Crystal, System, Method, Remark, ¹⁷O quadrupole coupling constant (C_Q) [MHz]
a-InGaZnO4 cooled at a rate of 3 × 10¹² K/s, "O atom (bonded to 3 Ga; 3.55 Å from the defect) at an O vacancy holding one H (charge -1; as H on metal; the missing O was bonded to 1 Ga and 3 Zn; nearest metals Zn at 2.0 Å, Ga at 2.0 Å, In at 2.1 Å, Zn at 2.8 Å and Ga at 2.9 Å)", LAK on r²SCAN geometries, "such values missed their lab check; a learned potential made the glass; metals trap two of the electrons, and in HSE06 such forms are almost never as stable as charge +1", 5.02